Computed values

Formula  Space group  System  Theory  Surface formation energy [J/m²]
C11H18CdO10 (010) surface  P-1  4 H (out of H4O) termination above H, CHO, O (out of H4O) and H  r2SCAN+rVV10  0.23
MgSn2F6 (010) surface  P21/c  F termination above F and SnF  r²SCAN  0.31
BaIn2  Imma  (101) surface, ending in Ba over 2 In  r²SCAN  0.74
Ba2CaTe3 (10-10) surface  P-3m1  BaTe termination above CaTe  r2SCAN+rVV10  0.81